Simulation summary

Formula & Case & Theory & Remark & log10 k$_{fwd}$ (k$_{fwd}$ in s⁻¹, adsorbed reactant) at 250 °C \\
\hline
bare TiN(100) & reaction [C6H6N]* + SiH3(NSi2H6) → NSi2H6* + [C6H6N]SiH3* at a full inhibitor layer of aniline (bound by aniline → C6H6N* + ½ H2; 4.5 per nm²), less one molecule per cell,, 1.78 nm² cell, gas at 10 Pa & transition-state theory on optB88-vdW//r2SCAN+rVV10 & not checked against measurements; an unconfirmed saddle; with estimated vibrations & -4.9 \\